* the reaction Mo(PhEt)2* → Mo(cyclo[C(CHCH3)CHCHCHCHCH])(PhEt)* + H* on Mo(110) precovered with 4.6 CN per nm², 1.75 nm² cell, PhEt: ethylbenzene: harmonic transition-state theory on RPBE//rev-vdW-DF2 (remark: any barrier to entering the layer is left out) log10(reaction probability per collision from the gas) at 300 °C, site blocking by the layer ignored -20.7
* the reaction N2H4* → 2 NH2* on Ru(0001) precovered with 0.6 cymene per nm², 1.59 nm² cell, cymene: p-cymene: harmonic transition-state theory on optB88-vdW//rev-vdW-DF2 (remark: the same calculation in rev-vdW-DF2 missed its lab check on clean surfaces' barriers; any barrier to entering the layer is left out) log10(reaction probability per collision from the gas) at 300 °C, site blocking by the layer ignored 0.0
* *HCOOH → *COOH + *H on CO*-precovered Rh(111), 6.0 CO* nm⁻², slab cell with a surface area of 1.01 nm²: harmonic transition-state theory on optB88-vdW//rev-vdW-DF2 (remark: the same calculation in rev-vdW-DF2 missed its lab check on clean surfaces' barriers; any barrier to entering the layer is left out) log10(reaction probability per collision from the gas) at 300 °C, site blocking by the layer ignored -0.5